First-principles data

Task: estimate the r2SCAN meta-GGA result for Zr5Ir [Cmmm] (remark: without LO-TO splitting).
Answer: maximum zone-center phonon frequency (no LO-TO splitting) 198 1/cm

Task: estimate the rVV10 result for trigonal Zr2SnS3Se3 [P3m1].
Answer: calculated Eg (direct) 0.853 eV